First-principles data

compound & space group & case & theory & nearest-neighbour Sn–Si distance, charge state +1 [Å] & Sn displacement from the ideal lattice site, charge state +1 [Å] & nearest-neighbour Sn–Si distance, charge state 0 [Å] & Sn displacement from the ideal lattice site, charge state 0 [Å] \\
\hline
4H-SiC & P63mc & Sn on C's site, on the 2b site with 4 Si neighbours at a mean 1.88 Å & DFT (r2SCAN) & 2.29 & 0.03 & 2.28 & 0.01 \\